Computed values

DFT (r2SCAN) predicts that Co at the Σ17(410)[001] STGB in fcc Cu (one solute atom per 0.79 nm²) (remark: not checked against measurements) has a free surface segregation energy E_seg (bulk Cu substitutional reference, as-cleaved solute site, exothermic negative) of 0.10 eV.